Calculated properties

We ran r²SCAN+rVV10 on TlInSe2 (R-3m) and found that its total magnetic moment per atom is 0.00 μ_B/atom.
We ran r²SCAN+rVV10 on trigonal SiP (P3̄c1) and found that its total magnetic moment per atom is 0.00 μ_B/atom.
We ran r2SCAN on Sc4Zr3NbN8 (I4/mmm) and found that its total magnetic moment per atom is 0.00 μ_B/atom.
We ran revTPSS on orthorhombic LaRu₂B₂ (Fddd) and found that its total magnetic moment per atom is 0.00 μ_B/atom.
When monoclinic YTe₃ (P2₁/m) is calculated with r²SCAN+rVV10, the total magnetic moment per atom is 0.00 μ_B/atom.
When orthorhombic Y₁₂Cu₅Sn (Immm) is calculated with r2SCAN, the total magnetic moment per atom is 0.00 μ_B/atom.
When rhombohedral Bi₂Se₃ (R3̄m) is calculated with r²SCAN+rVV10, the total magnetic moment per atom is 0.00 μ_B/atom.
When B2CN2 (Pmn21) is calculated with HSE06, the total magnetic moment per atom is 0.00 μ_B/atom.
We ran r²SCANh on cubic Hf₃ON₃ (I4̄3m) and found that its total magnetic moment per atom is 0.00 μ_B/atom.
When triclinic Ag₃HgVO₄ (P1) is calculated with r2SCAN, the total magnetic moment per atom is 0.00 μ_B/atom.
When rhombohedral Hf₆VN₇ (R3̄) is calculated with r2SCAN, the total magnetic moment per atom is 0.00 μ_B/atom.
We ran r²SCAN+rVV10 on NaLiV2Mo2O12 (P1) and found that its total magnetic moment per atom is 0.00 μ_B/atom.